Simulation summary

Formula; Space group; Functional; Theoretical DD-RSH-CAM direct–fundamental gap difference Eg,dir − Eg [eV]
SrCd2As2; P-3m1; DD-RSH-CAM with spin-orbit coupling; 0.00
BiAuO2; R-3m; DD-RSH-CAM with spin-orbit coupling; 1.45